{"formula": "zinc blende gallium bismuthide (110)", "case": "d_slab = 9.0 Å", "xc": "DFT (PBEsol)", "ionization energy [eV]": 4.1}
{"formula": "rosiaite-type lead metaantimonate (11-20)", "case": "d_slab = 10.8 Å", "xc": "DFT (r2SCAN)", "remark": "doubtful: it includes the strain energy of another functional's geometry", "surface energy [J/m²]": 1.2}
{"formula": "lithium carbide LiC", "sg": "Immm, No. 71", "case": "(100) facet, d_slab = 7.3 Å", "xc": "DFT-LDA", "ionization energy [eV]": 6.2}
{"formula": "zinc blende gallium phosphide", "xc": "GFN1-xTB (tight binding)", "longitudinal speed of sound in a polycrystal [km/s]": 5.696, "transverse speed of sound in a polycrystal [km/s]": 3.217, "elastic Debye temperature [K]": 377.1, "measured": "longitudinal speed of sound 6.33 km/s, transverse speed of sound 3.75 km/s, Debye temperature 456 K (zincblende)"}
{"formula": "beta-lithium sulfate", "xc": "DFT (PBEsol)", "remark": "doubtful", "hole mass (harmonic mean over directions) [m_e]": 6.416}
{"formula": "SnGeO4 (010)", "sg": "Cmmm, No. 65", "case": "d_slab = 13.3 Å", "xc": "DFT (PBE)", "electron affinity [eV]": 6.6}
{"formula": "KSrCO3F (11-20)", "sg": "P-6m2, No. 187", "case": "d_slab = 5.2 Å", "xc": "r2SCAN+D3(BJ)-ATM", "ionization energy [eV]": 5.5}
{"formula": "InGaPAs", "sg": "R3m, No. 160", "xc": "MACE-MPA-0 (machine-learned potential)", "formation energy [eV per atom]": -0.3}
{"formula": "copper zinc indium selenide CuZn2InSe4", "sg": "I-42m, No. 121", "case": "V_Zn^{0}, 32-atom supercell, referenced to the pure elements", "xc": "MACE-MPA-0 (machine-learned potential)", "formation energy [eV]": 1.8}
{"formula": "Hf2ZrS4Se2", "sg": "C2/m, No. 12", "case": "2D sheet, 2L", "xc": "PBE+D3(BJ)", "hole mass (harmonic mean over directions) [m_e]": 0.221}
{"formula": "Pt2GeSi", "sg": "Pmc2_1, No. 26", "xc": "MACE-MPA-0 (machine-learned potential)", "formation energy [eV per atom]": -0.6}
{"formula": "R8 silicon", "sg": "R-3, No. 148", "case": "As_Si (site 1 of 2), sublattice concentration 1/32", "xc": "LAK", "computed gap between filled and empty levels [eV]": 0.000}
{"formula": "tungsten molybdenum nitride WMo3N4", "sg": "P-6m2, No. 187", "case": "V_Mo^{0} (site 1 of 2), 32-atom supercell, referenced to the pure elements", "xc": "vdW-DF", "remark": "doubtful: it includes the strain energy of another functional's geometry", "formation energy [eV]": 0.0}
{"formula": "NbMoSe4", "sg": "P-6m2", "case": "Fe substituting for Mo, 1 in 4", "xc": "rev-vdW-DF2", "lattice constant a [Å]": 3.380, "lattice constant c [Å]": 12.73, "mean distance from the doped site to its 6 nearest neighbours [Å]": 2.466, "change in volume per atom [%]": -1.180}
{"formula": "Ga3Al3P2As4", "sg": "P3m1, No. 156", "xc": "DFT (PBEsol)", "lattice constant a [Å]": 3.960, "lattice constant c [Å]": 19.39}
{"formula": "rhombohedral germanium telluride (11-20)", "case": "d_slab = 6.2 Å", "xc": "DFT (PBE)", "electron affinity [eV]": 4.1, "measured": "GeTe (R3m): electron affinity 4.2 eV (2e+20 carriers per cm³, from Al-Al2O3-GeTe junction, tunnelling)"}